First-principles data

TaPb7Li8K8F48 [C2] by PBE0 (remark: the magnetic order is undecided) -> maximum magnetic moment on an individual atom 0.19 μ_B, saturation magnetization 0.01 T
Hf2CoSi2 [C2/m], anion: Si by r2SCAN meta-GGA -> hydrolysis energy (forming SiH4) -2.01 eV per H₂O
(10-11)-oriented Zn2SrAs2 surface [P-3m1] by r2SCAN+rVV10 -> semilocal EA 3.02 eV, semi-local DFT ionization potential (IP) 3.76 eV
Ag2GeTe3 [Cc], ISPIN = 1 by r2SCAN meta-GGA -> enthalpy of formation -0.09 eV/atom
Ti15MoS32 [R-3m] by r2SCAN meta-GGA -> average volume per atom 19.7 Å^3/atom
AuLa [Pnma] by r2SCAN meta-GGA -> shear elastic modulus 18 GPa, Young's modulus 50 GPa
hafnium titanate [P2/c], ISPIN = 1 by r2SCAN+U -> D_calc 7.23 g/cc [experiment: HfTiO4 (Pbcn): density = 7.21 g/cm³]
(102)-oriented Ti3GeO8 surface [P2/m], against: GaAs by HSE06, as a correction to r2SCAN -> ionization energy I from DFT-HSE06 8.32 eV, HSE06 electron affinity 5.12 eV